[DFT-PBE] H3C-Si(O)(O)-Si-NH2 dimer structure at ε = −1.5%: sum of the strain and steric energies = 1.04 eV per dimer, electron removal energy = 3.71 eV